Compound; Space group; experimental value; Functional; Formation enthalpy [eV per atom]
tetragonal Ba2ScHO3; I4mm, No. 107; -; r²SCAN+rVV10; -2.86
hexagonal SmMgTl; P-62m, No. 189; -; r²SCAN; -0.47
trigonal MnF2; P-31m, No. 162; MnF2 (P42/mnm): formation enthalpy = -190 kcal/mol (298 K); r²SCAN+U+rVV10; -2.91
orthorhombic K2Fe5S6; F222, No. 22; -; r²SCAN; -0.83
beta-MgCl2; -; MgCl2 (chloromagnesite, R-3m): formation enthalpy = -153.28 kcal/mol, or -2.2156 eV/atom; vdW-DF-cx; -2.05
tetragonal RhPdPt2; P4/mmm, No. 123; -; GGA-PBE; 0.00
orthorhombic VReCl6; Pmn21, No. 31; -; r²SCAN+U; -1.16
cubic NiZnSb; F-43m, No. 216; -; r²SCAN; -0.24
tetragonal LaCrN2; P4/nmm, No. 129; -; GGA-PBE; -0.88
hexagonal K7Mn2O6Br3; P-6, No. 174; -; r²SCAN; -1.92
Ti2NbGa; I4/mmm; -; r²SCAN; -0.27
monoclinic AcNpO4; P21/c, No. 14; -; r²SCAN; -3.56